Simulation summary

Task: estimate the r2SCAN+rVV10 result for PaOI3 (space group C2/m, monoclinic).
Answer: mean Bader basin volume (Pa) 18.4 Å³, mean Bader basin volume (O) 12.9 Å³ and mean Bader basin volume (I) 47.0 Å³

Task: estimate the r2SCAN result for alumina (space group C2/m, monoclinic).
Answer: mean Bader basin volume (Al) 3.4 Å³ and mean Bader basin volume (O) 15.8 Å³

Task: estimate the r2SCAN result for La2RhIn (space group Cmcm, orthorhombic).
Answer: mean Bader basin volume (La) 25.4 Å³, mean Bader basin volume (Rh) 29.9 Å³ and mean Bader basin volume (In) 34.9 Å³

Task: estimate the r2SCAN+rVV10 result for CsPBr3 (space group P-1).
Answer: mean Bader basin volume (Cs) 38.4 Å³, mean Bader basin volume (P) 21.4 Å³ and mean Bader basin volume (Br) 38.2 Å³

Task: estimate the r2SCAN result for Mn2ScSe3 (space group C2/m, monoclinic).
Answer: mean Bader basin volume (Mn) 12.5 Å³, mean Bader basin volume (Sc) 11.2 Å³ and mean Bader basin volume (Se) 28.3 Å³

Task: estimate the r2SCAN result for TiMnAl2 (space group Cmcm).
Answer: mean Bader basin volume (Ti) 12.2 Å³, mean Bader basin volume (Mn) 22.5 Å³ and mean Bader basin volume (Al) 14.0 Å³

Task: estimate the r2SCAN result for Ce2Re2Si2C (space group C2/m).
Answer: mean Bader basin volume (Ce) 19.9 Å³, mean Bader basin volume (Re) 19.8 Å³, mean Bader basin volume (Si) 17.9 Å³ and mean Bader basin volume (C) 12.3 Å³

Task: estimate the r2SCAN result for BaMgRhGa2 (space group P4/mmm, tetragonal).
Answer: mean Bader basin volume (Ba) 29.2 Å³, mean Bader basin volume (Mg) 9.6 Å³, mean Bader basin volume (Rh) 31.6 Å³ and mean Bader basin volume (Ga) 23.6 Å³